[PET-OMat-S+D3(BJ) (machine-learned potential)] YAgTe2 (P2/m): ΔEf = -0.88 eV atom⁻¹
[hybrid DFT (HSE06)] Sc2HfO (P63/mmc): ΔEf = -1.51 eV atom⁻¹